formula; space group; method; Vzz(Co) [×10²¹ V/m²]; electric field gradient asymmetry η at the cobalt nucleus; absolute value of eQV_zz/h at the cobalt nucleus [MHz]; Co NQR frequency ν_NQR (highest line) [MHz]; Vzz(Ni) [×10²¹ V/m²]; electric field gradient asymmetry η at the nickel nucleus
La4CoNi; P21/m, #11; r2SCAN meta-GGA; -11.3; 0.13; 115; 24.6; 10.5; 0.83